Simulation summary

We ran r2SCAN+rVV10 on atomic S adsorbed on Ir(111), with a quarter layer of O in fcc hollows (2×2) (coverage 0.98 per nm²) (remark: not checked against measurements) and found that its E<sub>slab</sub>+ads − E<sub>slab</sub> − E<sub>ads</sub>,free is -5.00 eV.
We ran r2SCAN+rVV10 + harmonic transition-state theory on rescaled r2SCAN geometries and vibrations on migration of the oxygen interstitial in Ru<sub>2</sub>Al<sub>3</sub> [#139] (in the fastest direction, within the (001) plane) (remark: not checked against measurements) and found that its log10 of the diffusion coefficient in m²/s at 100 °C is -10.9, its log10 of the diffusion coefficient in m²/s at 400 °C is -8.9, its log10 of the diffusion coefficient in m²/s at 800 °C is -8.0, its activation energy for diffusion from the Arrhenius slope at 400 °C is 0.32 eV and its log10 of the diffusion pre-exponential factor D<sub>0</sub> (m²/s) at 400 °C is -6.5.